DFT results

| Crystal | Space group | Case | Method | Remark | Result | lab value |
|---|---|---|---|---|---|---|
| NiGe(OH)6 | P21, #4 | - | r2SCANh | the magnetic order is undecided | site magnetic moment (max.) 1.72 Bohr magnetons; magnetisation μ0M 0.00 T; energy of the lowest non-ferromagnetic order relative to the ferromagnetic state 0.0 meV per magnetic atom | - |
| MgO | - | - | r2SCAN+rVV10 | - | shear modulus μ 138 GPa; elastic modulus 326 GPa | shear modulus = 131 GPa (periclase, 298 K, VRH aggregate from single-crystal moduli), Young's modulus = 310 GPa (ceramic, typical value) |
| Zn3BN3 | P63/m | - | DFT-HSE06 | - | theoretical band gap 2.2 eV | - |
| ThNbC2 | Pnma, #62 | - | DFT-r2SCAN | - | specific surface energy of the easiest face in its most favourable termination 1.10 J/m²; work function of the most stable termination of the lowest-energy surface 2.70 eV | - |
| Zn3TeO4F4 | P2/c, #13 | - | G0W0 from r2SCAN | - | theoretical G₀W₀ quasiparticle band gap 4.41 eV | - |
| Ca2BiI | C2/c, #15 | - | r2SCAN+rVV10 | - | bulk modulus B 29 GPa | - |
| La2Sc2O | P4/mmm, #123 | - | DFT-r2SCAN | - | crystallographic density Dx 5.27 g/cm³; E_hull (compound itself excluded from the hull) 3 meV atom⁻¹; cohesion energy 5.03 eV/atom; density of states at the Fermi energy 0.65 per eV per atom | - |
| BaRu2Si2 | Fddd | (110) surface | DFT-r2SCAN | - | surface energy 1.4 J/m² | - |
| Pt3Ag2Au4 | Cm, #8 | (001) face | r2SCAN+rVV10 | - | surface energy 1.4 J/m² | - |
| CaRu2Ge2 | P4/nmm, #129 | - | DFT-r2SCAN | - | atomic volume 18 Å³/atom | - |
| LiBeVO4 | I-4, #82 | - | DFT-HSE06 | - | theoretical direct band gap 5.36 eV | - |
| MgGa2SiP4 | I-4, #82 | - | DFT-r2SCAN | - | shear modulus μ 46 GPa; elastic modulus 117 GPa | - |
| HfZr2O6 | P42/nmc, #137 | - | DFT-HSE06 | - | theoretical direct band gap 5.86 eV | - |
| PaPdGa4Sn | I4/mmm, #139 | - | DFT-r2SCAN | the magnetic order is undecided | site magnetic moment (max.) 0.41 Bohr magnetons; magnetisation μ0M 0.00 T; magnitude of the spin polarisation of the Fermi-level density of states 0.00 %; energy of the lowest non-ferromagnetic order relative to the ferromagnetic state 0.0 meV per magnetic atom | - |
| OsPt2 | Immm, #71 | - | DFT-r2SCAN | - | shear modulus μ 139 GPa; elastic modulus 366 GPa | - |
| K2H2C(OH)2 | P-1 | - | r2SCAN+rVV10 | - | total magnetic moment per atom 0.0 μ_B/atom | - |